BaPtGe(100) surface [P213] (Pt-terminated, with Ba beneath) was studied in r2SCAN, where its isotropic part of the surface stress tensor (positive for tension) equals -0.2 N/m.

Within r2SCAN, FeSbTe(001) surface [P21/c] (SbTe-terminated, with 2 Fe beneath) is found to have an isotropic part of the surface stress tensor (positive for tension) of -0.4 N/m.

Within r2SCAN, TlTaS3(101) surface [Pnma] (S-terminated, with Tl beneath) is found to have an isotropic part of the surface stress tensor (positive for tension) of 0.3 N/m.

The (100) surface of GeS [P4/nmm] (ending in half a plane of GeS over GeS) was studied in r2SCAN+rVV10, where its isotropic part of the surface stress tensor (positive for tension) equals 0.2 N/m.

Within r2SCAN, stannite Cu2ZnGeS4(101) surface [I-42m] (terminated by a half layer of Zn, with S beneath) is found to have an isotropic part of the surface stress tensor (positive for tension) of -0.4 N/m.

K4OBr2(101) surface [I4/mmm] (terminated by a half layer of K, with Br beneath) was studied in r2SCAN+rVV10, where its isotropic part of the surface stress tensor (positive for tension) equals -0.2 N/m.

Within r2SCAN, NdNiGa2(010) surface [Cmmm] (Ga-terminated, with Nd beneath) is found to have an isotropic part of the surface stress tensor (positive for tension) of 1.2 N/m.

Within r2SCAN, FeRh4Ge2(01-12) surface [R-3m] (terminated by a half layer of Fe, with 2 Rh beneath) is found to have an isotropic part of the surface stress tensor (positive for tension) of 1.3 N/m.

Within r2SCAN, the (101) surface of LaAu2In2 [I4/mmm] (ending in half a plane of La over In) is found to have an isotropic part of the surface stress tensor (positive for tension) of 0.4 N/m.

Within r2SCAN+rVV10, InSiTe3(10-11) surface [P-31m] (Te-terminated, with In beneath) is found to have an isotropic part of the surface stress tensor (positive for tension) of 0.3 N/m.

Within r2SCAN+rVV10, rock-salt YSb(110) surface (YSb-terminated, with YSb beneath) is found to have an isotropic part of the surface stress tensor (positive for tension) of 1.2 N/m.

Within r2SCAN, Ba7Al(BO3)6(3-2-12) surface [R-3] (terminated by 2 O (out of 3 O), with O (out of 3 O) and B beneath) is found to have an isotropic part of the surface stress tensor (positive for tension) of 0.4 N/m.

Within r2SCAN, Mg8AgZn2(100) surface [C2/m] (MgZn-terminated, with Mg beneath) is found to have an isotropic part of the surface stress tensor (positive for tension) of 0.5 N/m.

The (10-10) surface of Ni3N [P6322] (ending in Ni2N over 2 Ni) was studied in r2SCAN, where its isotropic part of the surface stress tensor (positive for tension) equals 1.6 N/m.

C8H10Cl2MnN4O2(100) surface [C2/c] (H-terminated, with C beneath) was studied in r2SCAN+rVV10, where its isotropic part of the surface stress tensor (positive for tension) equals 0.0 N/m.

Within r2SCAN, the (010) surface of BaWO4 [P21/c] (ending in half a plane of O over half a plane of O, O, O, BaW, half a plane of O and O) is found to have an isotropic part of the surface stress tensor (positive for tension) of 0.6 N/m.